Calculated properties

compound	space group	method	remark	top zone-centre optical mode [1/cm]
tetragonal intermetallic Mo2VRh	P4/mmm	PBEsol	without LO-TO splitting	270
trigonal BiSe3Si	P-31m	PET-OMAD-S+D3(BJ) (machine-learned potential)	without LO-TO splitting	528